CrCs4Se2S2 (C2); PET-OMat-S (machine-learned potential); atomic volume 40.3 Å3/atom
Rh5Y4Ca (P4/mmm); PBEsol; atomic volume 19.3 Å3/atom
Ge8Sn4SeSTe10 (Cm); MACE-MPA-0 (machine-learned potential); atomic volume 29.1 Å3/atom
Y2Sc2AlN5 (C2/m); r2SCAN; atomic volume 12.1 Å3/atom
NiOsY2Si2Ge2 (Pm); HSE06; atomic volume 17.8 Å3/atom
Ag2GeTe3 (Cm); PBEsol; atomic volume 30.3 Å3/atom
Au2Ca2Ba (I4/mmm); PBEsol; atomic volume 29.9 Å3/atom
Ag2YbSi2 (I4/mmm); r2SCAN; atomic volume 18.5 Å3/atom
Ru4Co3Au2 (Fmm2); MACE-MPA-0 (machine-learned potential) (remark: not the ground state); atomic volume 13.9 Å3/atom
ZnHgBeTe3 (Imm2); PBEsol; atomic volume 27.8 Å3/atom
RuCo6 (R-3); SevenNet-l3i5 (machine-learned potential); atomic volume 11.2 Å3/atom
InSbTe2 (R3m); PET-OMat-S (machine-learned potential); atomic volume 33.8 Å3/atom